Simulation summary

When Ba4AlSn3 (Pmm2) is calculated with r2SCAN, the shear modulus is 18.0 GPa, the Young's modulus is 44.7 GPa, the Poisson ratio is 0.24, the density is 4.89 g/cm³, the hydrostatic bulk modulus is 28.9 GPa and the universal anisotropy index is 0.51. When CsEuBrCl2 (P4/mbm) is calculated with r2SCAN+rVV10, the field gradient Vzz (Cl) is 2.30 ×10²¹ V/m², the field gradient's asymmetry (Cl) is 0.70, the quadrupole coupling size (Cl) is 4.55 MHz and the highest NQR line (Cl) is 2.45 MHz. We ran r2SCAN+rVV10 shifted to the HSE06 gap on Zn2Sn2Sb3P (C2) and found that its refractive index at long wavelengths is 3.81, its electronic permittivity is 14.5, its refractive index at 589 nm is 4.24, its birefringence at long wavelengths is 0.320, its birefringence at 589 nm is 0.642 and its onset of direct absorption at 1 per μm is 0.77 eV. When Pr2SiO4Te (P2_1/c) is calculated with r2SCAN, the bulk modulus is 83 GPa. We ran r2SCAN on CaAsN (P2_1/m) and found that its interband ε2 (3 eV) is 4.3 and its interband ε2 (5 eV) is 6.8. When KCaPS4 (P2_1/m) is calculated with r2SCAN+rVV10 shifted to the HSE06 gap, the refractive index at long wavelengths is 2.07, the electronic permittivity is 4.29, the refractive index at 589 nm is 2.14, the birefringence at long wavelengths is 0.053, the birefringence at 589 nm is 0.063 and the Abbe number is 23. When ScTaRuIr (F-43m) is calculated with r2SCAN, the calculated band gap with spin-orbit coupling is 0.00 eV. We ran r2SCAN+U shifted to the HSE06 gap on Ca2ScWO6 (P2_1/c) and found that its refractive index at long wavelengths is 2.22, its electronic permittivity is 4.91, its refractive index at 589 nm is 1.86, its birefringence at long wavelengths is 0.045, its birefringence at 589 nm is 0.315 and its onset of direct absorption at 1 per μm is 1.64 eV. When SrAgSbS3 (P2_1/m) is calculated with r2SCAN, the density is 4.72 g/cm³. We ran r2SCAN+U on AlCr2VO6 (R3) and found that its site moments (V) is 1.51 μB. We ran r2SCAN+rVV10 on La2Zr2O5Te2 (I4/mmm) and found that its electron mass (in the ab plane) is 0.56 m_e. We ran r2SCAN+rVV10 on La4GaBiN (Cmcm) and found that its interband ε2 (3 eV) is 10 and its interband ε2 (5 eV) is 8.3. When rock salt hafnium monocarbide is calculated with r2SCAN, the absorption of a small sphere in water (400 to 700 nm) is 17 μm²/μm³ and the absorption of a small sphere in water (700 to 1350 nm) is 6.9 μm²/μm³. We ran r2SCAN on CaEu2V2O8 (R-3m) and found that its site moments (Eu) is 6.55 μB and its site moments (V) is 0.14 μB. We ran r2SCAN on Sc2NiRhAl4 (Amm2) and found that its unscreened plasma energy of free electrons is 3.98 eV, its least unscreened plasma energy over polarisations is 3.18 eV, its lowest plasmon is 15.81 eV, its plasmonic quality −ε1/ε2 at 633 nm is 0.13, its sunlight absorbed by an opaque piece is 42 % and its daylight through a 10 nm film is 28 %. When Ca3LaRh2 (C2/m) is calculated with r2SCAN, the resistivity times mean free path along worst axis is 47.7 ×10⁻¹⁶ Ω m². When black arsenic is calculated with r2SCAN+rVV10, the sunlight absorbed by an opaque piece is 59 %, the daylight through a 10 nm film is 32 %, the width of hyperbolic range is 0.00 eV and the mean interband ε2 from 800 to 2500 nm is 2.5. We ran r2SCAN on Nb6VRu (I4/mmm) and found that its log moment slope with log volume is 10.6 and its hydrostatic bulk modulus is 182 GPa. We ran r2SCAN on Sc3AuC (Pm-3m) and found that its reflectance (450 nm) is 46 %, its reflectance (550 nm) is 45 %, its reflectance (633 nm) is 40 % and its reflectance (650 nm) is 41 %. We ran r2SCAN+rVV10 on Ba2CuSb3 (Fmmm) and found that its interband ε2 (3 eV) is 9.1 and its interband ε2 (5 eV) is 6.7. We ran r2SCAN on Sr2Au4ZnGa3 (P-4m2) and found that its states at the Fermi level per eV per atom of its element (Sr 4d) is 0.63, its states at the Fermi level per eV per atom of its element (Au 5d) is 0.11, its states at the Fermi level per eV per atom of its element (Zn 3d) is 0.008, its states at the Fermi level per eV per atom of its element (Ga 4s) is 0.066 and its states at the Fermi level per eV per atom of its element (Ga 4p) is 0.70. We ran r2SCAN on Sc2Co3Ru (P6_3/mmc) and found that its absorption of a small sphere in water (400 to 700 nm) is 12 μm²/μm³ and its absorption of a small sphere in water (700 to 1350 nm) is 3.9 μm²/μm³. When Mg3As2 (trimagnesium diarsenide) (R-3c) is calculated with HSE06, the calculated band gap is 1.52 eV. Experimentally, Mg3As2 (cubic, Ia-3) has a band gap of 2.6 eV. When Gd2Pd2O7 (Fd-3m) is calculated with HSE06, the calculated least direct gap is 2.84 eV.